Calculated properties

- Al8Si (100) surface (I4/mmm, no. 139), terminated by half a plane of Al2Si, with 3 Al beneath: r²SCAN WF 4.08 eV